DFT results

r2SCAN run on amorphous In-Ga-Zn oxide (In:Ga:Zn = 1:1:2), Ga atom (bonded to 4 O; 3.50 Å from the defect) at interstitial H (charge -1; as H on metal; nearest metals Zn at 1.6 Å, Zn at 1.9 Å, Zn at 2.6 Å, Ga at 2.8 Å and Zn at 3.2 Å) (remark: such values missed their lab check; a learned potential made the glass; usually not the lowest form at this charge) finished: ⁷¹Ga quadrupolar coupling constant C_Q = -32.6 MHz, asymmetry parameter η of the electric field gradient tensor = 0.52
r2SCAN run on amorphous In-Ga oxide (In:Ga = 1:1), Ga atom (bonded to 4 O; 3.32 Å from the defect) at interstitial H (charge -1; as H on metal; nearest metals Ga at 1.7 Å, In at 2.0 Å, Ga at 3.3 Å, In at 3.3 Å and In at 3.4 Å) (remark: such values missed their lab check; a learned potential made the glass; usually not the lowest form at this charge) finished: ⁷¹Ga quadrupolar coupling constant C_Q = 11.9 MHz, asymmetry parameter η of the electric field gradient tensor = 0.33
r2SCAN run on amorphous InGaZnO4 of low density (5.53 g/cm³), Ga atom (with a share of the trapped electrons; neighbours O at 1.92, 1.92 and 1.96 Å; nearest metal Zn at 2.51 Å; 1.74 Å from the defect) at an O vacancy (charge 0; the missing O was bonded to 1 In, 2 Ga and 1 Zn; nearest metals Zn at 1.5 Å, Ga at 1.7 Å, Ga at 2.3 Å, In at 2.4 Å and Ga at 3.7 Å) (remark: such values missed their lab check; a learned potential made the glass) finished: ⁷¹Ga quadrupolar coupling constant C_Q = 16.3 MHz, asymmetry parameter η of the electric field gradient tensor = 0.31
r2SCAN run on amorphous multicomponent oxide with In, Ga and Zn cations in a mole ratio of 3:2:1, Ga atom (bonded to 4 O; 2.90 Å from the defect) at an O vacancy (charge +2; the missing O was bonded to 2 In and 1 Zn; nearest metals In at 2.3 Å, In at 2.6 Å, Zn at 2.8 Å, Ga at 2.9 Å and Ga at 3.4 Å) (remark: such values missed their lab check; a learned potential made the glass) finished: ⁷¹Ga quadrupolar coupling constant C_Q = -20.1 MHz, asymmetry parameter η of the electric field gradient tensor = 0.43
LAK on r2SCAN geometries run on amorphous In-Ga-Zn oxide (In:Ga:Zn = 2:1:2), Ga atom (bonded to 5 O; 2.40 Å from the defect) at an O vacancy holding two H (charge +2; as one H on metal and a hydroxyl; the missing O was bonded to 2 In, 1 Ga and 1 Zn; nearest metals Zn at 1.9 Å, In at 2.2 Å, Ga at 2.4 Å, In at 2.6 Å and Zn at 3.2 Å) (remark: such values missed their lab check; a learned potential made the glass; the sign means little, as η is near 1) finished: ⁷¹Ga quadrupolar coupling constant C_Q = 22.6 MHz
LAK on r2SCAN geometries run on amorphous multicomponent oxide with In, Ga and Zn cations in a mole ratio of 1:3:2, Ga atom (neighbours O at 1.77, 1.80 and 1.81 Å; nearest metal Ga at 2.83 Å; 2.32 Å from the defect) at an O vacancy (charge +2; the missing O was bonded to 2 Ga and 1 Zn; nearest metals Ga at 2.3 Å, Zn at 2.7 Å, Ga at 3.2 Å, Ga at 3.4 Å and Zn at 3.5 Å) (remark: such values missed their lab check; a learned potential made the glass) finished: ⁷¹Ga quadrupolar coupling constant C_Q = 63.5 MHz, asymmetry parameter η of the electric field gradient tensor = 0.21
LAK on r2SCAN geometries run on amorphous In-Ga-Zn oxide (In:Ga:Zn = 3:1:2), Ga atom (bonded to 4 O; 3.25 Å from the defect) (the higher in coupling of 2 such) at interstitial H (charge -1; as a hydroxyl; nearest metals Zn at 2.2 Å, In at 2.5 Å, In at 2.7 Å, Ga at 3.3 Å and Ga at 3.3 Å) (remark: such values missed their lab check; a learned potential made the glass; the structure isn't a minimum in HSE06; it may ionize in a larger cell; metals trap two of the electrons, and in HSE06 such forms are almost never as stable as charge +1; includes a lasting rearrangement of the glass; the sign means little, as η is near 1) finished: ⁷¹Ga quadrupolar coupling constant C_Q = -15.8 MHz
r2SCAN run on amorphous gallium zinc oxide with an atomic Ga:Zn ratio of 1:1, Ga atom (neighbours O at 1.77, 1.80 and 1.81 Å; nearest metal Zn at 2.93 Å; 2.48 Å from the defect) at an O vacancy (charge +2; the missing O was bonded to 1 Ga and 3 Zn; nearest metals Ga at 2.5 Å, Zn at 2.6 Å, Zn at 2.7 Å, Zn at 2.8 Å and Ga at 3.6 Å) (remark: such values missed their lab check; a learned potential made the glass; includes a lasting rearrangement of the glass) finished: ⁷¹Ga quadrupolar coupling constant C_Q = 59.2 MHz, asymmetry parameter η of the electric field gradient tensor = 0.19
LAK on r2SCAN geometries run on amorphous Ga2O3, Ga atom (bonded to 5 O at 1.87 to 2.12 Å), defect-free, quenched sample 2 (remark: such values missed their lab check; a learned potential made the glass) finished: ⁷¹Ga quadrupolar coupling constant C_Q = -18.4 MHz
r2SCAN run on amorphous multicomponent oxide with In, Ga and Zn cations in a mole ratio of 1:2:1, Ga atom (neighbours O at 1.79, 1.80, 1.85 and 1.89 Å; nearest metal Ga at 2.90 Å; 2.4 Å from the defect) at interstitial H (charge +1; as a hydroxyl; nearest metals Ga at 2.4 Å, In at 2.6 Å, In at 2.7 Å, In at 2.9 Å and In at 3.0 Å) (remark: such values missed their lab check; a learned potential made the glass) finished: ⁷¹Ga quadrupolar coupling constant C_Q = 19.1 MHz, asymmetry parameter η of the electric field gradient tensor = 0.35
LAK on r2SCAN geometries run on amorphous gallium zinc oxide with an atomic Ga:Zn ratio of 5:1, Ga atom (bonded to 4 O; 3.69 Å from the defect) at interstitial H (charge +1; as a hydroxyl; nearest metals Ga at 2.4 Å, Zn at 2.4 Å, Ga at 2.6 Å, Ga at 3.1 Å and Ga at 3.2 Å) (remark: such values missed their lab check; a learned potential made the glass) finished: ⁷¹Ga quadrupolar coupling constant C_Q = 11.8 MHz
LAK on r2SCAN geometries run on amorphous multicomponent oxide with In, Ga and Zn cations in a mole ratio of 1:3:6, Ga atom (bonded to 4 O; 2.36 Å from the defect) at interstitial H (charge +1; as a hydroxyl; nearest metals Ga at 2.4 Å, Zn at 2.6 Å, Zn at 2.7 Å, Zn at 2.8 Å and Ga at 3.2 Å) (remark: such values missed their lab check; a learned potential made the glass) finished: ⁷¹Ga quadrupolar coupling constant C_Q = 12.1 MHz
LAK on r2SCAN geometries run on amorphous gallium zinc oxide with an atomic Ga:Zn ratio of 1:5, Ga atom (bonded to 4 O; 3.97 Å from the defect) at an O vacancy holding one H (charge -1; as H on metal; the missing O was bonded to 4 Zn; nearest metals Zn at 1.8 Å, Zn at 1.8 Å, Zn at 2.2 Å, Zn at 2.7 Å and Zn at 3.3 Å) (remark: such values missed their lab check; a learned potential made the glass; metals trap two of the electrons, and in HSE06 such forms are almost never as stable as charge +1) finished: ⁷¹Ga quadrupolar coupling constant C_Q = -16.9 MHz
HSE06 on r2SCAN geometries run on amorphous indium gallium oxide with an atomic In:Ga ratio of 3:1, Ga atom (bonded to 4 O at 1.80 to 1.92 Å) (the lower in coupling of 2 such), no defects, quench #3 (remark: such values missed their lab check; a learned potential made the glass) finished: ⁷¹Ga quadrupolar coupling constant C_Q = -25.9 MHz
HSE06 on r2SCAN geometries run on amorphous multicomponent oxide with In, Ga and Zn cations in a mole ratio of 2:2:1, Ga atom (bonded to 4 O at 1.81 to 1.89 Å) (the higher in coupling of 2 such), no defects, quench #6 (remark: such values missed their lab check; a learned potential made the glass) finished: ⁷¹Ga quadrupolar coupling constant C_Q = 21.9 MHz
LAK on r2SCAN geometries run on amorphous multicomponent oxide with In, Ga and Zn cations in a mole ratio of 1:4:1, Ga atom (bonded to 4 O at 1.85 to 1.95 Å), no defects, quench #2 (remark: such values missed their lab check; a learned potential made the glass) finished: ⁷¹Ga quadrupolar coupling constant C_Q = 19.8 MHz
HSE06 on r2SCAN geometries run on amorphous In-Ga-Zn oxide (In:Ga:Zn = 1:1:4), Ga atom (bonded to 4 O; 3.57 Å from the defect) at an O vacancy holding one H (charge +1; as H on metal; the missing O was bonded to 1 In, 1 Ga and 2 Zn; nearest metals Ga at 1.9 Å, Zn at 2.0 Å, In at 2.5 Å, Zn at 2.6 Å and Zn at 3.3 Å) (remark: such values missed their lab check; a learned potential made the glass) finished: ⁷¹Ga quadrupolar coupling constant C_Q = 11.7 MHz
LAK on r2SCAN geometries run on amorphous Ga-Zn oxide (Ga:Zn = 1:2), Ga atom (bonded to 4 O; 2.59 Å from the defect) at an O vacancy (charge +2; the missing O was bonded to 1 Ga and 2 Zn; nearest metals Zn at 2.1 Å, Ga at 2.5 Å, Zn at 2.5 Å, Ga at 2.6 Å and Ga at 3.7 Å) (remark: such values missed their lab check; a learned potential made the glass) finished: ⁷¹Ga quadrupolar coupling constant C_Q = -12.8 MHz
HSE06 on r2SCAN geometries run on amorphous multicomponent oxide with In, Ga and Zn cations in a mole ratio of 10:1:1, Ga atom (neighbours O at 1.79, 1.84 and 1.85 Å; H at 1.63 Å; nearest metal In at 3.11 Å; 1.63 Å from the defect) at an O vacancy holding one H (charge +1; as H on metal; the missing O was bonded to 2 In and 1 Ga; nearest metals Ga at 2.0 Å, In at 2.4 Å, In at 2.7 Å, In at 3.1 Å and In at 3.3 Å) (remark: such values missed their lab check; a learned potential made the glass; the sign means little, as η is near 1) finished: ⁷¹Ga quadrupolar coupling constant C_Q = 8.9 MHz, asymmetry parameter η of the electric field gradient tensor = 0.94
LAK on r2SCAN geometries run on amorphous In-Ga oxide (In:Ga = 1:2), Ga atom (bonded to 6 O; to 5 O without the defect; 3.19 Å from the defect) at interstitial H (charge -1; as a hydroxyl; nearest metals Ga at 2.3 Å, Ga at 2.5 Å, In at 2.7 Å, Ga at 2.9 Å and In at 3.1 Å) (remark: such values missed their lab check; a learned potential made the glass; metals trap two of the electrons, and in HSE06 such forms are almost never as stable as charge +1) finished: ⁷¹Ga quadrupolar coupling constant C_Q = 16.2 MHz
LAK on r2SCAN geometries run on amorphous indium gallium oxide with an atomic In:Ga ratio of 1:5, Ga atom (bonded to 4 O; to 5 O without the defect; 2.16 Å from the defect) at an O vacancy (charge +2; the missing O was bonded to 3 Ga; nearest metals Ga at 2.0 Å, Ga at 2.2 Å, Ga at 2.3 Å, Ga at 3.2 Å and Ga at 3.9 Å) (remark: such values missed their lab check; a learned potential made the glass) finished: ⁷¹Ga quadrupolar coupling constant C_Q = -8.3 MHz
r2SCAN run on amorphous multicomponent oxide with In, Ga and Zn cations in a mole ratio of 2:1:1, Ga atom (bonded to 4 O at 1.83 to 1.86 Å), no defects, quench #5 (remark: such values missed their lab check; a learned potential made the glass) finished: ⁷¹Ga quadrupolar coupling constant C_Q = 8.1 MHz, asymmetry parameter η of the electric field gradient tensor = 0.63
LAK on r2SCAN geometries run on amorphous Ga-Zn oxide (Ga:Zn = 2:1), Ga atom (bonded to 4 O; 3.52 Å from the defect) at an O vacancy holding one H (charge +1; as H on metal; the missing O was bonded to 2 Ga and 1 Zn; nearest metals Ga at 1.8 Å, Zn at 2.0 Å, Ga at 2.5 Å, Zn at 3.1 Å and Ga at 3.3 Å) (remark: such values missed their lab check; a learned potential made the glass) finished: ⁷¹Ga quadrupolar coupling constant C_Q = 18.6 MHz
LAK on r2SCAN geometries run on amorphous In-Ga-Zn oxide (In:Ga:Zn = 3:1:1), Ga atom (bonded to 6 O at 1.86 to 2.16 Å), defect-free, quenched sample 1 (remark: such values missed their lab check; a learned potential made the glass) finished: ⁷¹Ga quadrupolar coupling constant C_Q = -26.0 MHz
HSE06 on r2SCAN geometries run on amorphous multicomponent oxide with In, Ga and Zn cations in a mole ratio of 2:3:1, Ga atom (neighbours O at 1.87, 1.89, 1.92 and 2.00 Å; H at 1.68 Å; nearest metal Ga at 2.94 Å; 1.68 Å from the defect) at an O vacancy holding two H (charge +2; as one H on metal and a hydroxyl; the missing O was bonded to 1 In and 2 Ga; nearest metals Ga at 2.0 Å, In at 2.0 Å, Ga at 2.5 Å, Zn at 3.5 Å and Ga at 3.5 Å) (remark: such values missed their lab check; a learned potential made the glass) finished: ⁷¹Ga quadrupolar coupling constant C_Q = 16.3 MHz, asymmetry parameter η of the electric field gradient tensor = 0.50